Computed values

We ran LDA on substitutional Al on the Si site (AlSi) in SrSi2-type BaSi2 (1 of 32 replaced) (remark: doubtful: the moment doesn't fit the electron count, so bands are partly filled on this k-mesh) and found that its theoretical energy gap between occupied and unoccupied states is 0.000 eV. We ran HSE on substitutional vanadium on the Hf site in magnesium hafnium tin oxide Mg2HfSnO6 [R3] (1 of 4 replaced) and found that its theoretical energy gap between occupied and unoccupied states is 2.979 eV, its total spin magnetic moment of the cell is 1 Bohr magnetons and its largest atomic spin magnetic moment is 0.982 Bohr magnetons. When AlIn3P2Sb2 [P1] is calculated with GGA-PBEsol, the theoretical energy gap between occupied and unoccupied states is 0.000 eV. We ran HSE on a substitutional W dopant (WSi) in Si [Ia-3] (1 of 64 replaced) (remark: doubtful: a hybrid seldom loses a moment, so this one has probably kept a false state from its start) and found that its theoretical energy gap between occupied and unoccupied states is 0.167 eV, its total spin magnetic moment of the cell is 0.000 Bohr magnetons and its largest atomic spin magnetic moment is 0.818 Bohr magnetons. We ran GGA-PBEsol on substitutional Li on the Hg site (LiHg) (site 4 of 4) in Hg4Cd3STe6 [Cm] (x_Li = 12.5%) and found that its theoretical energy gap between occupied and unoccupied states is 0.000 eV. We ran DD-r2SCANH on a neutral Te-on-W antisite (next to 5 S and 1 Te) in W2S3Te [P2/m] (24-atom cell) (remark: doubtful) and found that its theoretical energy gap between occupied and unoccupied states is 0.000 eV, its total spin magnetic moment of the cell is 0.500 Bohr magnetons and its largest atomic spin magnetic moment is 0.118 Bohr magnetons. When Sc substituting for Ta in TaP [I41md] (1 in 18) is calculated with HSE, the theoretical energy gap between occupied and unoccupied states is 0.000 eV. We ran HSE on a neutral As-on-Al antisite (AsAl) in AlIn3As2Sb2 [Fmm2] (periodic cell with 32 atoms) and found that its theoretical energy gap between occupied and unoccupied states is 0.182 eV. When substitutional Sn on the Se site (SnSe) in zinc selenide ZnSe (1 of 16 replaced) is calculated with HSE, the theoretical energy gap between occupied and unoccupied states is 0.000 eV. We ran LDA on Ga6PAs3Sb2 [C2] and found that its theoretical energy gap between occupied and unoccupied states is 0.058 eV. We ran HSE on the titanium palladium silicide TiPdSi [Pnma] and found that its theoretical energy gap between occupied and unoccupied states is 0.000 eV. We ran GGA-PBEsol on substitutional Y on the Ca site (YCa) in davemaoite (CaSiO3) [Pm-3m] (x_Y = 25%) and found that its theoretical energy gap between occupied and unoccupied states is 0.000 eV. We ran HSE on a neutral vacancy on the U sublattice (VU) (site 1 of 2) in strontium calcium uranium oxide SrCaU2O8 [P2/m] (periodic cell with 24 atoms) and found that its theoretical energy gap between occupied and unoccupied states is 3.014 eV, its total spin magnetic moment of the cell is 2 Bohr magnetons and its largest atomic spin magnetic moment is 0.870 Bohr magnetons. We ran DD-RSH-CAM on a neutral vacancy on the N sublattice (VN) in KC2N2I [C2/m] (periodic cell with 24 atoms) and found that its theoretical energy gap between occupied and unoccupied states is 4.217 eV, its total spin magnetic moment of the cell is 1 Bohr magnetons and its largest atomic spin magnetic moment is 0.637 Bohr magnetons. We ran HSE06+D3(BJ) on C3N [Cmmm] and found that its theoretical energy gap between occupied and unoccupied states is 0.161 eV. When substitutional Co on the Al site (CoAl) in AlRbC2O6 [R-3] (1 of 4 replaced) is calculated with DD-RSH-CAM, the theoretical energy gap between occupied and unoccupied states is 7.671 eV, the total spin magnetic moment of the cell is 4 Bohr magnetons and the largest atomic spin magnetic moment is 3.557 Bohr magnetons.